Within ωB97X-D3(BJ), gaseous ZrOCl⁺ (singlet, cation of: chlorooxozirconium) is found to have an interatomic distance d(Zr-O) of 1.681 angstrom, an interatomic distance d(Zr-Cl) of 2.279 angstrom and a bond angle ∠(Cl–Zr–O) of 108 degrees. Within B3LYP-D4/C-PCM, the third transition state in the aqueous cleavage of the Zr-O bond of Zr(OH)3-OZr(OH)3 (a cluster model of ZrO2) by HO2⁻ (keeping its O-O bond) (3 further explicit waters, etchant at 1 mol/L, a path on which the metal first binds the new group; at this point: Zr-O forms and H transfer) is found to have a Zr–O(leaving group) distance of 1.933 angstrom, an absolute value of the imaginary frequency of 94 cm^-1, a bond-forming Zr–O distance of 2.813 angstrom and a bond angle between the attacking and departing groups of 98 degrees.